Simulation summary

Calculations on Ba$_6$ScAl$_3$O$_{12}$ in No. 38 with DFT-HSE06 (remark: doubtful: it includes the strain energy of another functional's geometry) yield an energy of mixing from Ba3Al2O6 and Ba3Sc2O6 in the I4/mmm structure of 0.809 meV/atom.